First-principles data

r2SCAN+rVV10 predicts that the band of the O-H stretch of hydrogen-bonded OH bonded to two Al (one mode per cell) at the reacting site after the step O-MoF5* + H2O → O-MoF4(OH)* + HF (earlier: MoF6 binds at O-H and loses F as HF) on α-Al2O3(0001) (hydroxylated, bridging OH: 15.3 nm⁻²) (computational cell 1.4 nm² in area) (remark: such values missed their lab check in r2SCAN+rVV10; the product may have lower forms) has a harmonic wavenumber of 3745 cm-1 and a harmonic wavenumber with D in place of H of 2729 cm-1. rev-vdW-DF2 predicts that the band of the antisymmetric Si-N stretch of NH bonded to two Si (one mode per cell) at the reacting site before the step N-H* + Hf(NMe2)4 → N-Hf(NMe2)3* + HNMe2 on (0001) surface of β-Si3N4 bearing 6.0 NH2 and 6.0 NH per square nanometer (computational cell 1.5 nm² in area) (remark: such values missed their lab check in r2SCAN+rVV10; less sure, as it couples to atoms that were held) has a harmonic wavenumber of 926 cm-1. PBEsol at r2SCAN's lattice predicts that B on Si's site next to interstitial O in diamond cubic Si [Fd-3m] (charge -1, C1 but nearly Cs symmetry, local vibrational mode: the highest of 5, an asymmetric Si-O-Si stretch) has a harmonic wavenumber (64-site cell, one k-point) of 1073 cm-1. RPBE at r2SCAN's lattice gives the O(i)–O(i) center in baddeleyite-type HfO2 (charge -2, C1 symmetry, local vibrational mode: the only one, mainly a stretch of O-O) (remark: its lab check passed, but had no case like this) a harmonic wavenumber of 911 cm-1. PBEsol predicts that the band of the antisymmetric deformation of CH3 bonded to N (8 modes per cell) at the reacting site after the step O-H* + HfCp(NMe2)3 → O-Hf(C5H5)(NMe2)2* + HNMe2 on hydroxylated (101) face of α-cristobalite SiO2 with 4.9 OH nm⁻² present as single silanols (computational cell 1.6 nm² in area) (remark: such values missed their lab check in r2SCAN+rVV10; the product may have lower forms) has a harmonic wavenumber (intensity-weighted mean) of 1415 cm-1. RPBE at r2SCAN's lattice gives the O(i) defect in 4H-SiC (4H polytype, charge 0, Cs symmetry, local vibrational mode: the only one, an asymmetric C-O-Si stretch) a harmonic wavenumber of 1233 cm-1. RPBE at r2SCAN's lattice predicts that the Si(Hf)–V(Zr) center in HfZrO4 [#7] (polar orthorhombic phase, Hf and Zr in alternate (001) planes, charge -4, C1 symmetry, local vibrational mode: the highest of 4, mainly a stretch of O-Si) (remark: its lab check passed, but had no case like this) has a harmonic wavenumber of 1034 cm-1.